DFT results

formula	symmetry	method	remark	net spin moment [μB per atom]	experimental value
C15 Rh2La	-	DFT-r2SCAN	-	0.00	-
ZnEu2Ge2OS6	P-421m	DFT-HSE06	-	1.17	-
dwornikite (NiSO4·H2O)	-	revTPSS	in its own antiferromagnetic order	0.00	-
Ni3P (trinickel phosphide)	I-4	vdW-DF2	-	0.00	-
spinel FeCr2S4	Fd-3m	DFT (LDA)	-	0.30	saturation moment per atom = 0.214 μB (spinel)
MnB4 (manganese tetraboride)	P21/c	revPBE+D3	-	0.00	-
tolbachite (cupric chloride)	-	DFT (LDA)	-	0.00	-
Ni2TiIn	Fm-3m	DFT-PBE	-	0.00	-
full-Heusler SnTiNi2	-	r²SCAN+rVV10	-	0.00	-
CuCrO2	R-3m	r²SCAN+D3	in its own antiferromagnetic order	0.00	-
GdVO4	I41/amd	rev-vdW-DF2	in its own antiferromagnetic order	0.00	-
filled skutterudite Fe4PrP12	-	r²SCAN+rVV10	4f moments left out	0.00	-
α-manganese(II) sulfide	Fm-3m	rev-vdW-DF2	in its own antiferromagnetic order	0.00	-
NiPS3 (nickel thiophosphate)	C2/m	DFT (LDA)	in its own antiferromagnetic order	0.00	-
YbFe2O4	R-3m	BLYP	-	0.07	-
Ni13Nd3B2	P6/mmm	revTPSS	4f moments left out	0.08	Ni13Nd3B2 (phase not stated): saturation moment per atom = 0.381 μB (4.2 K, at 9 T)